Relaxed structures from a DFT study of acetic acid adsorbed on bare InAs(110)

They can include metastable forms and reference structures, such as a clean host or a free molecule. Learned potentials proposed many of the starting structures, and made any amorphous part.

A slab (As30C2H4In30O2), relaxed in r2SCAN+rVV10 with the first 24 atoms held:
68
Lattice="12.9027 0 0 0 12.1648 0 0 0 30" pbc="T T F"
As 2.15 1.718 5.001
As 6.451 1.719 5
As 10.752 1.718 5.001
As 2.151 7.801 5
As 6.451 7.801 5
As 10.752 7.801 5
In 0 0.429 5.724
In 4.301 0.43 5.723
In 8.601 0.43 5.723
In 0 6.512 5.723
In 4.301 6.512 5.723
In 8.602 6.512 5.723
In 2.15 3.001 7.326
In 6.451 3 7.326
In 10.753 3.001 7.326
In 2.151 9.083 7.326
In 6.451 9.083 7.326
In 10.752 9.083 7.326
As 0 4.536 7.421
As 4.301 4.535 7.42
As 8.602 4.535 7.42
As 0 10.617 7.421
As 4.301 10.618 7.421
As 8.602 10.618 7.421
In 12.901 0.004 9.558
As 6.453 1.546 9.561
As 2.15 1.551 9.57
As 10.748 1.55 9.565
In 0.003 6.076 9.569
In 4.302 6.09 9.552
In 8.601 6.076 9.566
As 2.148 7.633 9.561
As 6.456 7.632 9.565
As 10.753 7.626 9.562
In 4.301 12.163 9.561
In 8.6 12.157 9.566
As 0.006 4.542 11.725
As 8.6 4.535 11.716
As 4.307 4.569 11.68
As 0.002 10.609 11.687
As 4.306 10.595 11.689
As 8.589 10.606 11.706
In 2.175 3.034 11.79
In 6.433 3.019 11.781
In 10.756 3.011 11.793
In 6.447 9.049 11.824
In 2.152 9.067 11.808
In 10.748 9.085 11.793
In 4.318 0.395 13.381
In 8.604 0.425 13.386
In 12.86 0.398 13.394
In 0.015 6.533 13.416
In 8.601 6.517 13.411
In 4.284 6.396 13.557
As 2.143 1.657 14.073
As 6.448 1.712 14.103
As 10.743 1.723 14.126
As 2.154 7.824 14.126
As 6.447 7.779 14.147
As 10.752 7.807 14.122
O 3.936 4.755 15.105
H 3.192 2.783 15.938
C 4.43 4.194 16.082
H 6.491 4.096 16.401
O 3.906 3.085 16.556
H 5.808 5.718 16.633
C 5.643 4.658 16.805
H 5.571 4.432 17.867

A slab (As30C2H4In30O2), relaxed in r2SCAN+rVV10 with the first 24 atoms held:
68
Lattice="12.9027 0 0 0 12.1648 0 0 0 30" pbc="T T F"
As 2.15 1.718 5.001
As 6.451 1.719 5
As 10.752 1.718 5.001
As 2.151 7.801 5
As 6.451 7.801 5
As 10.752 7.801 5
In 0 0.429 5.724
In 4.301 0.43 5.723
In 8.601 0.43 5.723
In 0 6.512 5.723
In 4.301 6.512 5.723
In 8.602 6.512 5.723
In 2.15 3.001 7.326
In 6.451 3 7.326
In 10.753 3.001 7.326
In 2.151 9.083 7.326
In 6.451 9.083 7.326
In 10.752 9.083 7.326
As 0 4.536 7.421
As 4.301 4.535 7.42
As 8.602 4.535 7.42
As 0 10.617 7.421
As 4.301 10.618 7.421
As 8.602 10.618 7.421
In 0.002 0.005 9.558
As 6.45 1.546 9.561
As 2.155 1.55 9.565
As 10.753 1.551 9.571
In 4.302 6.076 9.566
In 8.601 6.09 9.553
In 12.9 6.076 9.569
As 2.15 7.626 9.562
As 6.447 7.632 9.565
As 10.755 7.633 9.561
In 4.303 12.157 9.566
In 8.602 12.163 9.561
As 4.303 4.535 11.716
As 12.897 4.543 11.725
As 8.596 4.569 11.681
As 4.314 10.607 11.706
As 8.597 10.595 11.69
As 12.901 10.61 11.687
In 2.147 3.011 11.793
In 6.47 3.019 11.78
In 10.728 3.034 11.79
In 6.457 9.049 11.825
In 2.155 9.085 11.794
In 10.751 9.068 11.808
In 0.043 0.398 13.394
In 4.299 0.426 13.386
In 8.586 0.395 13.382
In 4.302 6.517 13.41
In 12.889 6.533 13.416
In 8.62 6.396 13.559
As 2.16 1.724 14.127
As 6.455 1.712 14.103
As 10.761 1.658 14.075
As 2.152 7.807 14.122
As 6.456 7.779 14.147
As 10.75 7.824 14.127
O 8.97 4.758 15.11
H 9.712 2.785 15.943
C 8.471 4.195 16.083
H 6.406 4.106 16.375
O 8.995 3.086 16.559
H 7.096 5.72 16.64
C 7.253 4.655 16.799
H 7.31 4.413 17.858

A slab (As30C2H4In30O2), relaxed in r2SCAN+rVV10 with the first 24 atoms held:
68
Lattice="12.9027 0 0 0 12.1648 0 0 0 30" pbc="T T F"
As 2.15 1.718 5.001
As 6.451 1.719 5
As 10.752 1.718 5.001
As 2.151 7.801 5
As 6.451 7.801 5
As 10.752 7.801 5
In 0 0.429 5.724
In 4.301 0.43 5.723
In 8.601 0.43 5.723
In 0 6.512 5.723
In 4.301 6.512 5.723
In 8.602 6.512 5.723
In 2.15 3.001 7.326
In 6.451 3 7.326
In 10.753 3.001 7.326
In 2.151 9.083 7.326
In 6.451 9.083 7.326
In 10.752 9.083 7.326
As 0 4.536 7.421
As 4.301 4.535 7.42
As 8.602 4.535 7.42
As 0 10.617 7.421
As 4.301 10.618 7.421
As 8.602 10.618 7.421
In 4.3 0.008 9.554
As 2.145 1.549 9.565
As 10.751 1.544 9.562
As 6.454 1.551 9.561
In 0.001 6.075 9.566
In 4.3 6.08 9.56
In 8.603 6.087 9.557
As 2.149 7.628 9.561
As 6.451 7.633 9.571
As 10.755 7.632 9.565
In 0 12.159 9.567
In 8.598 12.158 9.569
As 0.012 4.523 11.705
As 4.295 4.512 11.689
As 8.599 4.528 11.688
As 0.001 10.617 11.716
As 8.595 10.625 11.725
As 4.294 10.652 11.683
In 2.154 2.967 11.824
In 6.449 2.985 11.809
In 10.755 3.002 11.794
In 2.168 9.1 11.78
In 6.425 9.116 11.791
In 10.747 9.094 11.793
In -0.001 0.435 13.41
In 8.586 0.45 13.416
In 4.284 6.477 13.382
In 8.642 6.481 13.395
In 12.898 6.507 13.385
In 4.316 0.314 13.56
As 2.153 1.698 14.147
As 6.447 1.741 14.127
As 10.751 1.724 14.122
As 6.458 7.741 14.076
As 2.152 7.792 14.101
As 10.76 7.806 14.126
O 4.66 10.843 15.115
H 5.402 8.871 15.95
C 4.152 10.274 16.08
H 2.087 10.156 16.356
O 4.678 9.166 16.558
H 2.751 11.783 16.614
C 2.921 10.722 16.782
H 2.974 10.489 17.843

A slab (As30C2H4In30O2), relaxed in r2SCAN+rVV10 with the first 24 atoms held:
68
Lattice="12.9027 0 0 0 12.1648 0 0 0 30" pbc="T T F"
As 2.15 1.718 5.001
As 6.451 1.719 5
As 10.752 1.718 5.001
As 2.151 7.801 5
As 6.451 7.801 5
As 10.752 7.801 5
In 0 0.429 5.724
In 4.301 0.43 5.723
In 8.601 0.43 5.723
In 0 6.512 5.723
In 4.301 6.512 5.723
In 8.602 6.512 5.723
In 2.15 3.001 7.326
In 6.451 3 7.326
In 10.753 3.001 7.326
In 2.151 9.083 7.326
In 6.451 9.083 7.326
In 10.752 9.083 7.326
As 0 4.536 7.421
As 4.301 4.535 7.42
As 8.602 4.535 7.42
As 0 10.617 7.421
As 4.301 10.618 7.421
As 8.602 10.618 7.421
In 0 0.004 9.558
As 2.153 1.549 9.564
As 6.449 1.547 9.562
As 10.751 1.55 9.57
In 4.301 6.076 9.566
In 8.6 6.09 9.552
In 12.899 6.077 9.569
As 2.15 7.626 9.562
As 6.446 7.632 9.565
As 10.754 7.634 9.562
In 4.303 12.157 9.566
In 8.6 12.163 9.562
As 4.302 4.534 11.714
As 12.896 4.542 11.723
As 8.596 4.569 11.681
As 4.313 10.607 11.707
As 8.593 10.596 11.692
As 12.9 10.608 11.688
In 2.145 3.01 11.793
In 6.47 3.019 11.783
In 10.726 3.033 11.79
In 6.454 9.047 11.827
In 2.154 9.085 11.793
In 10.748 9.068 11.81
In 0.04 0.396 13.395
In 4.299 0.426 13.389
In 8.584 0.396 13.386
In 4.298 6.514 13.41
In 12.887 6.529 13.418
In 8.616 6.392 13.561
As 2.157 1.722 14.126
As 6.454 1.716 14.108
As 10.761 1.659 14.074
As 2.149 7.806 14.121
As 6.453 7.777 14.15
As 10.746 7.82 14.126
O 8.959 4.746 15.108
H 9.692 2.769 15.939
C 8.434 4.164 16.057
H 6.552 5.127 16.073
O 8.947 3.05 16.529
C 7.231 4.654 16.781
H 6.739 3.849 17.317
H 7.55 5.418 17.494

A slab (As30C2H4In30O2), relaxed in r2SCAN+rVV10 with the first 24 atoms held:
68
Lattice="12.9027 0 0 0 12.1648 0 0 0 30" pbc="T T F"
As 2.15 1.718 5.001
As 6.451 1.719 5
As 10.752 1.718 5.001
As 2.151 7.801 5
As 6.451 7.801 5
As 10.752 7.801 5
In 0 0.429 5.724
In 4.301 0.43 5.723
In 8.601 0.43 5.723
In 0 6.512 5.723
In 4.301 6.512 5.723
In 8.602 6.512 5.723
In 2.15 3.001 7.326
In 6.451 3 7.326
In 10.753 3.001 7.326
In 2.151 9.083 7.326
In 6.451 9.083 7.326
In 10.752 9.083 7.326
As 0 4.536 7.421
As 4.301 4.535 7.42
As 8.602 4.535 7.42
As 0 10.617 7.421
As 4.301 10.618 7.421
As 8.602 10.618 7.421
As 2.152 7.608 9.543
In -0.001 0.014 9.552
In 4.299 0.005 9.562
In 8.601 0.005 9.562
As 2.151 1.56 9.57
As 6.449 1.557 9.568
As 10.75 1.559 9.569
In 4.307 6.067 9.569
In 8.604 6.068 9.569
In 12.897 6.065 9.573
As 6.454 7.623 9.562
As 10.751 7.621 9.558
As 0 4.538 11.734
As 4.283 4.54 11.726
As 8.614 4.524 11.717
In 2.145 9.085 11.743
As 0.001 10.616 11.66
As 4.298 10.62 11.701
As 8.604 10.619 11.701
In 2.138 2.981 11.832
In 6.446 3.014 11.805
In 10.768 2.978 11.831
In 6.451 9.093 11.783
In 10.758 9.088 11.779
In 4.299 0.428 13.407
In 8.6 0.431 13.399
In 4.314 6.539 13.398
In 8.591 6.517 13.391
In 12.882 6.532 13.416
In 0.015 0.281 13.519
As 2.142 1.686 14.141
As 6.451 1.716 14.123
As 10.771 1.669 14.137
As 2.144 7.826 14.087
As 6.456 7.827 14.123
As 10.731 7.821 14.117
H 0.966 9.948 15.011
O 0.273 10.611 15.236
H 10.596 10.885 15.963
C 12.529 10.147 16.368
C 11.365 11.002 16.731
H 11.642 12.057 16.753
O 0.006 9.161 16.927
H 10.972 10.686 17.692
